SiC (space group #186), Si-site Fe impurity at the basal 30° Shockley partial dislocation with C core, 4H polytype, Burgers vector 1/3⟨1-100⟩, line along ⟨11-20⟩, glide plane (0001), core structure: glide set, with its core atoms paired along the line, one defect per 12.3 Å of line | HSE06 on r²SCAN geometries (remark: the same calculation in r2SCAN missed its lab check in Si) | segregation energy to the dislocation with EF at VBM + 0.46 eV, sign chosen so that positive means attraction: 1.37 eV | segregation energy to the dislocation with EF at VBM + 2.39 eV, sign chosen so that positive means attraction: 0.81 eV
single Ti atom adsorbed on monolayer hexagonal BN | DFT (PBEsol) (remark: the same calculation in r2SCAN+rVV10 missed its lab check on barriers) | hopping barrier along the easiest diffusion direction: 0.280 eV
the aqueous cleavage of the Si-Si bond of Si(OH)3-Si(OH)3 (a cluster model of silicon) by water, 3 further explicit waters, in pure water, associative path | ωB97M-V/C-PCM//B3LYP-D4 (remark: this method missed its lab check; in ωB97M-V/SMD it lies below a neighboring minimum, so is no barrier from that side) | free energy of activation from the separated reactants to the first transition state at 25 °C (Si–O bond formation with 2 hydrogen transfers): 89.1 kJ mol⁻¹
cubic diamond (C), germanium–magnesium complex (Ge_C–Mg_C), charge +1, spin 1/2, about Cs symmetry, nucleus: C with 3 C at 1.51 to 1.53 Å and 1 Ge at 1.85 Å, 4.26 Å from the atom with the most spin | PBEsol on HSE06 geometries | isotropic HFCC for ¹³C: 14.0 MHz | axial component b of the carbon-13 hyperfine tensor (A∥ = a + 2b): 10.1 MHz | spin density integrated over the atom's Voronoi cell: 0.081 electrons
wurtzite AlN (space group P63mc), Be on Al's site next to Mg on Al's site, charge -1, spin 1/2, about Cs symmetry, nucleus: N with 4 Al at 1.88 to 1.90 Å, 2.92 Å from the atom with the most spin, mean of 2 alike | hybrid DFT (HSE06) | isotropic ¹⁴N hfcc: 1.56 MHz | dipolar hyperfine coupling T of ¹⁴N (A∥ = A_iso + 2T): 1.81 MHz | spin density integrated over the atom's Voronoi cell: 0.030 electrons | PAW-sphere s spin population of the atom: 0.001 electrons | p-orbital spin population in the atom's PAW sphere: 0.022 electrons
elementary step SiCl4* → SiCl3* + Cl* on the Cl-precovered (4.4 per nm²) Si-terminated Mo3Si(110) surface, 1.35 nm² surface supercell | optB88-vdW//rev-vdW-DF2 (remark: the same calculation in rev-vdW-DF2 missed its lab check on clean surfaces' barriers; DFT didn't follow the whole path) | activation barrier relative to the adsorbed reactant: 0.29 eV | activation barrier for the back reaction starting from separately adsorbed products: 1.56 eV
galena (PbS) (space group Fm-3m), Pt on Pb's site | r²SCAN+rVV10 with HSE06 band edges (remark: this method missed its lab check on levels) | ZPL (e⁻ capture at q = +2): 0.55 eV | lattice relaxation energy for electron capture by the +2 charge state: 0.43 eV | mean phonon energy Eph for capture of an electron by the +2 charge state: 15 meV | Huang–Rhys factor (lower bound) for electron capture in the +2 charge state: 28.6 | configuration-coordinate crossing-point barrier for electron capture by the +2 charge state: 0.01 eV
the reaction AlH3(N(CH3)3)* → AlH2(N(CH3)3)* + H* on Al-terminated RuAl(100) precovered with 3.1 (Cp) per nm², 1.61 nm² cell | harmonic transition-state theory on optB88-vdW//rev-vdW-DF2 (remark: the same calculation in rev-vdW-DF2 missed its lab check on clean surfaces' barriers; may be too fast, as any rise to the separated fragments isn't counted) | log10 of the rate constant of the forward reaction in s⁻¹ at 200 °C: 1.3 | log10 of the rate constant of the forward reaction in s⁻¹ at 300 °C: 3.5 | log10 of the rate constant of the forward reaction in s⁻¹ at 400 °C: 5.1 | common logarithm of the reaction probability per surface collision from the gas phase at 300 °C, layer blocking not included: -4.7
Ga2O3 in the amorphous phase, Ga atom (with a share of the trapped electrons; neighbours O at 1.89, 1.96, 1.97 and 2.17 Å; nearest metal Ga at 2.78 Å; 1.66 Å from the defect) at an O vacancy (charge 0; the missing O was bonded to 3 Ga; nearest metals Ga at 1.4 Å, Ga at 1.7 Å, Ga at 2.5 Å, Ga at 3.3 Å and Ga at 3.4 Å) | LAK on r²SCAN geometries (remark: such values missed their lab check; a learned potential made the glass) | ⁷¹Ga NMR quadrupolar coupling parameter C_Q: -12.3 MHz | quadrupolar asymmetry: 0.70
reaction CoCp(CO)2* → Co(CO)2* + (Cp)* on Co/Si-terminated CoSi(100) precovered with 1.9 (Cp) per nm², 1.56 nm² surface supercell | harmonic transition-state theory on rev-vdW-DF2 (remark: this method missed its lab check on clean surfaces' barriers; an adsorbed state may be short-lived; the barrier may be far too high, as the path may not begin at the reactant's lowest pose; may be too fast, as any rise to the separated fragments isn't counted) | log10 of the rate constant of the forward reaction in s⁻¹ at 200 °C: 6.9 | log10 of the rate constant of the forward reaction in s⁻¹ at 300 °C: 8.2 | log10 of the rate constant of the forward reaction in s⁻¹ at 400 °C: 9.0
reaction Al(CH3)3* + ZrI4* → Al(CH3)3I* + ZrI3* on Al-terminated D023-ZrAl3(110) | optB88-vdW//rev-vdW-DF2 (remark: this method puts whole depositions too far uphill; an adsorbate has partly split) | energy change of the surface reaction, each species adsorbed on its own: 0.62 eV
LaF3(0001), ligand transfer F* + AlH(CH3)2 → H* + AlF(CH3)2, which hands H to a top La atom (originally bonded to 9 F), 1.33 nm² cell | r²SCAN+rVV10 (remark: not checked against measurements; other bonds change too) | reaction energy from the separated reactants to the separated products: 0.51 eV | energy of the adsorbed product state with respect to the separated reactants: -1.23 eV | energy to desorb the gaseous product: 1.74 eV
GaN, cadmium-for-gallium substitution (Cd_Ga), charge state -1 | DFT (r2SCAN) | mean Bader charge on 4 N atoms at 2.2 Å from the defect centre: -1.59 e | mean Bader charge on 11 Ga atoms at 3.2 Å from the defect centre: 1.61 e
Ge, interstitial iron atom (Fe_i), at the measured lattice, charge +1, spin 3/2, about C3v symmetry, nucleus: Ge with 4 Ge at 2.44 to 2.45 Å, 4.73 Å from the atom with the most spin, mean of 3 alike | hybrid DFT (HSE06) (remark: the isotropic part lacks core polarization) | principal HFCC A(⁷³Ge), smallest in magnitude: -1.08 MHz | ⁷³Ge hyperfine principal value A2 (ordered by magnitude): -1.10 MHz | principal ⁷³Ge HFCC of greatest magnitude: -1.35 MHz
reactant complex of the gas-phase ligand exchange Hf(N(CH3)2)4 + SiH2Cl2 → Hf(N(CH3)2)3Cl + SiH2ClN(CH3)2, multiplicity = 1 | ωB97X-D3(BJ) | distance between the Si and N atoms that become bonded in the reaction: 1.80 Å | Mayer bond order (MBO) of the Si–N bond created during the reaction: 0.89
α-cristobalite SiO2(101) with 4.9 single silanols per nm², band of the Si-O stretch of O bonded to Hf and Si (mixed with the Hf-O stretch of O bonded to Hf and Si; one mode per cell) at the reacting site before the step Hf-O-H* + SiH(NMe2)3 → Hf-O-SiH(NMe2)2* + HNMe2 (earlier: HfCl4 binds at O-H and loses Cl as HCl, then H2O replaces the grafted group's Cl with OH, releasing HCl (three times)), 1.6 nm² cell | rev-vdW-DF2 (remark: such values missed their lab check in r2SCAN+rVV10) | harmonic vibrational wavenumber ν̃: 1020 1/cm